DFT results

According to PBEsol, Eu2STe (R-3m) has a cell parameter a of 4.252 Å, a unit-cell edge length c of 21.14 Å, a density ρ of 6.976 g/cm³ and a mean nearest-neighbour (NN) spacing of 2.968 Å. According to PBE, InGaAsSb (No. 160) (ε_biax = -4.5% in the (0001) plane) has a cell parameter a of 4.188 Å, a unit-cell edge length c of 22.32 Å, a density ρ of 5.602 g/cm³, a mean nearest-neighbour (NN) spacing of 2.607 Å, a minimum distance from As to its nearest neighbors of 2.539 Å and a d_max from As to its first coordination shell of 2.662 Å. According to PBEsol, B3P2As (P3m1) has a cell parameter a of 3.258 Å, a unit-cell edge length c of 7.983 Å, a density ρ of 3.831 g/cm³ and a mean nearest-neighbour (NN) spacing of 1.968 Å. According to PBEsol, Sr3LaTaAl3O12 (No. 38) has a cell parameter a of 3.879 Å, a unit-cell edge length b of 10.83 Å, a unit-cell edge length c of 10.87 Å, a density ρ of 6.224 g/cm³, a mean nearest-neighbour (NN) spacing of 2.043 Å and a minimum distance from O to its nearest neighbors of 1.881 Å. According to r2SCAN, cubic BaSnO3 has a cell parameter a of 4.135 Å, a density ρ of 7.139 g/cm³, a mean nearest-neighbour (NN) spacing of 2.239 Å, a minimum distance from O to its nearest neighbors of 2.068 Å and a d_max from O to its first coordination shell of 2.068 Å. When it is measured, a = 4.12 Å (perovskite) and the density is 7.24 g/cm³. At the PBEsol level, GeSi5 (No. 156) shows a cell parameter a of 3.868 Å, a unit-cell edge length c of 9.471 Å, a density ρ of 2.883 g/cm³ and a mean nearest-neighbour (NN) spacing of 2.358 Å. According to PBEsol, Nb2O5 (No. 25) (ε_biax = -0.8% in the (010) plane) has a cell parameter a of 3.777 Å, a unit-cell edge length b of 7.352 Å, a unit-cell edge length c of 6.135 Å, a density ρ of 5.182 g/cm³, a mean nearest-neighbour (NN) spacing of 1.911 Å and a minimum distance from O to its nearest neighbors of 1.878 Å. Measurements on unstrained Nb2O5 (phase not stated) find a density of 4.6 g/cm³ (given as specific gravity). According to PBEsol, β-cristobalite SiO2 (No. 227) has a cell parameter a of 7.437 Å, a density ρ of 1.941 g/cm³ and a mean nearest-neighbour (NN) spacing of 1.610 Å. Measurements on it find a = 7.16 Å (α-cristobalite (cubic), high-temperature cubic form) and a density of 2.2 g/cm³ (β-cristobalite (high), high-temperature phase). At the PBE+D3(BJ) level, WSTe (P-6m2) (at 1.5 GPa) shows a cell parameter a of 3.291 Å, a unit-cell edge length c of 12.74 Å, a density ρ of 9.549 g/cm³, a mean nearest-neighbour (NN) spacing of 2.564 Å, a minimum distance from Te to its nearest neighbors of 2.690 Å and a d_max from Te to its first coordination shell of 2.690 Å. At the PBE level, K4Cd2CS2 (No. 123) (P = 1.5 GPa) shows a cell parameter a of 4.899 Å, a unit-cell edge length c of 9.809 Å, a density ρ of 3.226 g/cm³, a mean nearest-neighbour (NN) spacing of 2.853 Å, a minimum distance from S to its nearest neighbors of 3.053 Å and a d_max from S to its first coordination shell of 3.057 Å. According to PBEsol, PdCoOSe (No. 160) has a cell parameter a of 3.102 Å, a unit-cell edge length c of 19.77 Å, a density ρ of 7.873 g/cm³, a mean nearest-neighbour (NN) spacing of 2.051 Å, a minimum distance from Co to its nearest neighbors of 2.014 Å and a d_max from Co to its first coordination shell of 2.238 Å. According to PBEsol, orthorhombic NaTaO3 (Pnma) (at 8 GPa) has a cell parameter a of 5.447 Å, a unit-cell edge length b of 7.647 Å, a unit-cell edge length c of 5.348 Å, a density ρ of 7.513 g/cm³, a mean nearest-neighbour (NN) spacing of 2.031 Å and a minimum distance from Na to its nearest neighbors of 2.291 Å. When NaTaO3 (perovskite type, Pnma) at ambient pressure is measured, the density is 7.119 g/cm³ (X-ray cell volume). When NaTaO3 (perovskite, slightly distorted cubic, Pnma) is measured, a = 3.88 Å (298 K, pseudocubic cell, on the paper's own axes). At the PBE+U level, Ag2Co2TeO6 (No. 12) shows a cell parameter a of 5.387 Å, a unit-cell edge length b of 9.358 Å, a unit-cell edge length c of 6.450 Å and a conventional unit cell angle β of 101.8 deg. At the PBE level, Cr10BSi6 (No. 162) shows a cell parameter a of 6.956 Å and a unit-cell edge length c of 4.677 Å. At the r2SCAN level, Lu2CuGa8 (No. 123) shows a cell parameter a of 4.255 Å, a unit-cell edge length c of 10.67 Å, a density ρ of 8.350 g/cm³ and a mean nearest-neighbour (NN) spacing of 2.720 Å. According to LDA, SrCaRu2O6 (I-42m) has a cell parameter a of 5.453 Å, a unit-cell edge length c of 7.587 Å, a density ρ of 6.269 g/cm³ and a mean nearest-neighbour (NN) spacing of 2.032 Å. According to PBE, V3Hf2Ta3C8 (No. 6) (ε_biax = +1% in the (100) plane) has a cell parameter a of 6.243 Å, a unit-cell edge length b of 4.472 Å, a unit-cell edge length c of 7.063 Å, a density ρ of 10.84 g/cm³, a mean nearest-neighbour (NN) spacing of 2.150 Å and a minimum distance from C to its nearest neighbors of 2.048 Å. At the PBE level, Bi2RuFeO6 (No. 146) (uniaxial strain ε = +1.6% along [0001]) shows a cell parameter a of 5.640 Å, a unit-cell edge length c of 14.11 Å, a density ρ of 8.596 g/cm³, a mean nearest-neighbour (NN) spacing of 2.087 Å, a minimum distance from Ru to its nearest neighbors of 2.051 Å and a d_max from Ru to its first coordination shell of 2.051 Å. At the r2SCAN level, Ta2O5 (No. 25) shows a cell parameter a of 3.839 Å, a unit-cell edge length b of 7.335 Å, a unit-cell edge length c of 6.198 Å, a density ρ of 8.409 g/cm³, a mean nearest-neighbour (NN) spacing of 1.937 Å and a minimum Ta–neighbor distance d_min of 1.920 Å. In experiments on Ta2O5 (phase not stated), the density is 8.2 g/cm³ (given as specific gravity). According to PBEsol, GaVCGe (No. 156) (P = 1.5 GPa) has a cell parameter a of 3.191 Å, a unit-cell edge length c of 13.86 Å, a density ρ of 5.580 g/cm³, a mean nearest-neighbour (NN) spacing of 2.097 Å, a minimum distance from C to its nearest neighbors of 1.752 Å and a d_max from C to its first coordination shell of 2.015 Å. According to PBEsol, Co6TiSiGe5 (No. 183) has a cell parameter a of 4.924 Å, a unit-cell edge length c of 7.618 Å, a density ρ of 8.230 g/cm³, a mean nearest-neighbour (NN) spacing of 2.407 Å, a minimum distance from Co to its nearest neighbors of 2.370 Å and a d_max from Co to its first coordination shell of 2.558 Å. At the rev-vdW-DF2 level, CoNiI4 (No. 12) (ε_biax = +2% in the (100) plane) shows a cell parameter a of 12.88 Å, a unit-cell edge length b of 3.954 Å, a unit-cell edge length c of 6.829 Å, a density ρ of 6.076 g/cm³, a mean nearest-neighbour (NN) spacing of 2.680 Å and a minimum distance from Co to its nearest neighbors of 2.653 Å. At the PBEsol level, Al3GaSb2As2 (No. 35) shows a cell parameter a of 8.363 Å, a unit-cell edge length b of 8.365 Å, a unit-cell edge length c of 5.923 Å, a density ρ of 4.360 g/cm³, a mean nearest-neighbour (NN) spacing of 2.528 Å and a minimum distance from Sb to its nearest neighbors of 2.616 Å. At the PBE level, In2GaAlO6 (No. 187) (uniaxial strain ε = +0.8% along [0001]) shows a cell parameter a of 3.321 Å, a unit-cell edge length c of 12.22 Å, a density ρ of 6.008 g/cm³, a mean nearest-neighbour (NN) spacing of 1.990 Å, a minimum distance from O to its nearest neighbors of 1.899 Å and a d_max from O to its first coordination shell of 2.209 Å.